Formula & Symmetry & Method & Formation energy [eV per atom] \\
\hline
trigonal Nb₃HfSi₂C₆ & P3m1 & SOGGA11 & -0.18 \\
Sn2Pt2S7Te & Cm & r²SCAN+D3(BJ) & -0.53 \\